Simulation summary

| crystal | space group | system | theory | remark | result |
|---|---|---|---|---|---|
| alpha-Al2O3 | R-3c | C on O's site next to C on O's site, charge -2, atom: C with 4 Al at 1.89 to 2.05 Å and 1 C at 1.90 Å, part of the defect | r2SCAN ΔSCF | such values missed their lab check; less sure, as charge may have moved towards the hole | C 1s core-level shift with respect to C_Al in the +1 charge state -11.90 eV; final-state component of the C 1s CLS (vs. C_Al with q = +1) -0.89 eV |
| neutral Ge–O bond hydrolysis in GeCl₃–OGeH₃ (GeO₂ cluster model) in water | - | model with 3 extra explicit waters, reacting associatively in pure water | ωB97M-V/SMD//B3LYP-D4 | this method missed its lab check; the change with temperature is unreliable; the vibrations don't confirm a saddle | Gibbs free energy barrier at 80 °C (largest rise from the reactants or any preceding minimum) 49.1 kJ/mol; log10 k (Eyring, per bond, k in s⁻¹, 80 °C, pure water) 5.6; Gibbs free energy barrier at 160 °C (largest rise from the reactants or any preceding minimum) 63.3 kJ/mol; log10 k (Eyring, per bond, k in s⁻¹, 160 °C, pure water) 5.3 |
| isolated neutral Rb–Y atom pair | - | lowest state found, referenced to the free atoms | scalar-relativistic ωB97M-V | not checked against measurements | pair interaction energy at an interatomic distance of 2.2 Å 3.386 eV; pair interaction energy at an interatomic distance of 2.4 Å 1.796 eV; pair interaction energy at an interatomic distance of 2.6 Å 0.976 eV; pair interaction energy at an interatomic distance of 2.8 Å 0.530 eV; pair interaction energy at an interatomic distance of 3 Å 0.283 eV; pair interaction energy at an interatomic distance of 3.25 Å 0.141 eV |
| gaseous NbI4 | - | name: niobium tetraiodide | B2GP-PLYP-D3(BJ)//ωB97X-D3(BJ) | not checked against measurements; probably a little low, as the bonds to iodine come out too short | vertical electron affinity (VEA) 2.37 eV; first VDE of the corresponding monoanion 2.75 eV |